Computed values

Compound & Space group & Case & Theory & Remark & Result \\
\hline
MoPt₃ & P6₃/mmc, hexagonal & - & PBEsol+DMFT & - & maximum dynamically screened moment of a d shell in the paramagnetic state 0.222 μB; largest instantaneous d-electron local moment 1.801 μB; quasi-particle mass in units of the bare band mass 1.123 \\
As₄In₄SZn & R3m, rhombohedral & on the lattice of ZnIn4P4S & MS1 & - & calculated minimum direct band gap 0.265 eV \\
F₃HgIn & Pm3̄m, cubic & - & PET-MAD-S 1.6 (machine-learned potential) & - & cell volume per atom 18.6 Å³/atom \\
NbCo2B2 & I4/mmm & - & HSE06 & - & density of states within about 0.2 eV of the Fermi energy 0.371 states/eV per atom \\
Ag₂AuIn & F4̄3m, cubic & - & r²SCAN & doubtful & Fermi velocity averaged over the Fermi surface 13.66 10⁵ m/s \\
CsI₄Li₂Rb & Imm2, orthorhombic & - & r²SCAN & - & d_max from Cs to its first coordination shell 4.802 Å \\
STeZn₂ & P3m1, trigonal & +3% uniaxial strain along [11-20] & Stillinger-Weber (force field) & - & E_strain 7.071 meV/atom; axial stress under uniaxial loading (tensile positive) 2.925 GPa \\
Be₂MgTe₅Zn₂ & R3m, rhombohedral & - & PBEsol & - & formation enthalpy -0.42 eV atom⁻¹ \\